With r2SCAN+rVV10, we obtain for a shorted capacitor of polar (Pca21) Hf0.5Zr0.5O2 (001) between Ta-ended TaN(111) electrodes (8 cation planes thick, ordered alloy, rock-salt TaN strained to fit the film, abrupt single-domain model, polarization counted from cubic fluorite, with 1/2 N added for each outermost cation at its top interface, polarized toward the top interface, at the interface that the polarization points away from) (remark: not checked against measurements; an electrode reconstructed; the film became distorted at an interface) a Zr(film)–Ta(electrode) contacts per unit interface area of 13.9 per nm², a shortest Zr(film)–Ta(electrode) distance of 2.98 Å and a mean interfacial bond length between film Zr and electrode Ta of 3.46 Å.